Computed values

Q: What does DFT (PBEsol) give for HfIn$_6$ [Fm$\bar{3}$m]?
A: The lowest zone-center optical phonon frequency (negative if imaginary) is 13.91 cm⁻¹, the λ$_{ep}$ is 0.854 and the electronic mean free path at T = 300 K is 4.845 nm.

Task: estimate the PET-OMat-S (machine-learned potential) result for AuSbTe [C2/c].
Answer: lowest zone-center optical phonon frequency (negative if imaginary) 36.47 cm⁻¹, κ$_l$,avg (300 K) 1.392 W/(m K) and mean phonon thermal conductivity κ$_{ph}$ at 300 K, excluding phonon-isotope scattering 1.396 W/(m K)

Q: What does DFT (PBEsol) give for MgAu$_2$ZnSn [P3m1] (lattice parameters set to MgAu$_2$ZnAl values)?
A: The lowest zone-center optical phonon frequency (negative if imaginary) is 48.34 cm⁻¹.

Task: estimate the r2SCAN meta-GGA result for Cs2KMoBrF5 [I4mm] (-3% biaxial strain in the (001) plane).
Answer: lowest zone-center optical phonon frequency (negative if imaginary) 52.39 cm⁻¹

Task: estimate the r2SCAN+D3(BJ) result for Tl$_3$Ga$_3$SeS$_2$Te$_3$ [P1] (at 2 gigapascals).
Answer: lowest zone-center optical phonon frequency (negative if imaginary) 33.71 cm⁻¹

Task: estimate the DFT-LDA result for ordered PbGe$_{0.5}$Sn$_{0.5}$ [Pmm2].
Answer: lowest zone-center optical phonon frequency (negative if imaginary) 22.63 cm⁻¹

Q: What does DFT (PBEsol) give for Rb$_2$NaInF$_6$ [I4/m] (+3.6% (110) biaxial strain, out-of-plane dimension fixed) (remark: doubtful: the cell may not be fully relaxed)?
A: The lowest zone-center optical phonon frequency (negative if imaginary) is 11.64 cm⁻¹.

Q: What does PET-OMAD-S (machine-learned potential) give for Y2SiSe [R-3m]?
A: The lowest zone-center optical phonon frequency (negative if imaginary) is 137.2 cm⁻¹.

Task: estimate the SevenNet-l3i5 (machine-learned potential) result for PdO2 [Pa-3].
Answer: lowest zone-center optical phonon frequency (negative if imaginary) 100.4 cm⁻¹

Q: What does r2SCAN meta-GGA give for TiMnMo [Imma] (remark: doubtful)?
A: The lowest zone-center optical phonon frequency (negative if imaginary) is 150.0 cm⁻¹.

Task: estimate the PBEsol+SOC result for HfAgZn2 [Fm-3m].
Answer: lowest zone-center optical phonon frequency (negative if imaginary) 115.2 cm⁻¹

Q: What does DFT (PBEsol) give for Hf$_2$ZrTiN$_4$ [Pmm2]?
A: The lowest zone-center optical phonon frequency (negative if imaginary) is 117.3 cm⁻¹, the λ$_{ep}$ is 0.759 and the electronic mean free path at T = 300 K is 4.363 nm.

Q: What does rVV10 give for HfWSe$_2$Te$_2$ [P$\bar{6}$m2] (lattice parameters set to VWSe$_2$Te$_2$ values)?
A: The lowest zone-center optical phonon frequency (negative if imaginary) is 24.38 cm⁻¹.

Task: estimate the HSE06 hybrid DFT result for Nb$_2$W$_5$ [R$\bar{3}$m] (+1% (0001) biaxial strain, out-of-plane dimension fixed) (remark: doubtful: differences from other cells or methods may come from unequal k-meshes, smearings or other settings).
Answer: lowest zone-center optical phonon frequency (negative if imaginary) 142.4 cm⁻¹

Task: estimate the HSE06 hybrid DFT result for B4PAsSb2 [Pmm2] (at 4 GPa).
Answer: lowest zone-center optical phonon frequency (negative if imaginary) 115.7 cm⁻¹

Q: What does r2SCAN meta-GGA give for CsTlO2 [R-3m]?
A: The lowest zone-center optical phonon frequency (negative if imaginary) is 51.92 cm⁻¹, the direction-averaged optical dielectric constant is 5.114 and the long-wavelength refractive index n$_∞$ averaged over polarisation directions is 2.261.